Simulation summary

Formula & Symmetry & System & Method & Remark & Result & experimental value \\
\hline
pyrochlore La$_2$Sn$_2$O$_7$ & - & substitutional strontium on the lanthanum site, 1 in 8 & HISS & doubtful & net spin moment of the cell 1 μB & - \\
Ga3BiSb2Se6Te3 & P31m & - & rev-vdW-DF2 & - & volume 27 Å³/atom & - \\
Ag$_6$Cd$_2$HgSn$_3$S$_6$Se$_6$ & P1 & - & r2SCAN & - & energy of mixing from Ag2HgSnS2Se2 and Ag2CdSnS2Se2 in the P1 structure -0.763 meV/atom & - \\
CoCu & P3m1 & substitutional nickel on the cobalt site (site 5 of 7), 4.76% Ni & PBEsol & - & density of states within about 0.4 eV of the Fermi level 0.804 states/eV per atom; spin polarisation near the Fermi level -50.65 %; net spin moment of the cell 31.72 μB; largest spin moment on one atom 1.622 μB & - \\
Ag$_2$In$_2$SiS$_6$ & Cc & substitutional antimony on the silicon site, 1 in 4 & r2SCAN & doubtful & substitution energy 3.3 eV & - \\
Be$_2$Mg$_4$TeSe$_2$S$_3$ & Cm & - & PBEsol & - & energy of formation -1.0 eV/atom & - \\
ordered Sn$_{0.6}$Si$_{0.3}$Ge$_{0.1}$ & Imm2 & - & r2SCAN & - & theoretical band gap 0.0 eV & - \\
Mg$_5$Y(101) surface & P4/mmm & 13.3 Å film & r2SCAN+D3(BJ) & - & work function 3.6 eV & - \\
CuSbSe & Pnma & neutral Sb vacancy, 24-atom cell, from the pure elements & HSE06 & doubtful: it includes the strain energy of another functional's geometry & defect formation energy 1.8 eV & - \\
LuTlS$_2$ & R$\bar{3}$m & substitutional cadmium on the thallium site, 1 in 7 & r2SCAN & - & substitution energy 1.3 eV & - \\
MgYPd$_5$AsP & P4mm & - & WC & - & density of states within about 0.4 eV of the Fermi level 0.292 states/eV per atom & - \\
Zr$_2$TiIr$_2$In$_3$ & Amm2 & - & PBEsol & - & density of states within about 0.4 eV of the Fermi level 0.475 states/eV per atom & - \\
MgZr$_3$N & Pm$\bar{3}$m & substitutional bismuth on the zirconium site, 1 in 24 & vdW-DF2 & - & density of states within about 0.4 eV of the Fermi level 0.662 states/eV per atom & - \\
rutile GeO$_2$ & - & - & MGGAC & - & median energy of the optical transitions 12.15 eV & - \\
CuGa$_2$PSeS & C222$_1$ & - & HSE06 & - & energy of formation -0.6 eV/atom & - \\
open-framework Si (Si24) & - & - & GFN1-xTB (tight binding) & - & elastic Debye temperature 476.7 K & Si (phase not stated): Debye temperature = 658 K (1 to 100 K, calorimetric) \\